Simulation summary

1. cesium potassium ruthenium chloride CsK₂RuCl₈ (P2/m): r2SCAN+rVV10 magnetic moment 0.01 μB/atom
2. KCaMnBr6 (P-31c): r2SCAN+U+rVV10 magnetic moment 0.44 μB/atom
3. Ti-Zn compound Ti₇Zn₃ (C2/m): DFT-r2SCAN magnetic moment 0.00 μB/atom
4. VP₂O₇ (Fdd2): r2SCAN+U magnetic moment 0.00 μB/atom